Computed values

Calculations on In2Al4NSb5 (P3m1, trigonal) (under an applied pressure of 3 GPa) with LDA yield an atomic volume of 25.8 Å3/atom.
Calculations on WMoSe4 (P-3m1, trigonal) with PBE+D3(BJ) yield an atomic volume of 19.8 Å3/atom.
With PET-OMat-S+D3(BJ) (machine-learned potential), we obtain for W3MoS8 (Imm2, orthorhombic) ((010)-plane biaxial strain: +1%) an atomic volume of 17.9 Å3/atom.
Calculations on Nb3VSe6 (P6322, hexagonal) (+1.5% uniaxial strain parallel to [1-100]) with PET-OMat-S (machine-learned potential) yield an atomic volume of 20.6 Å3/atom.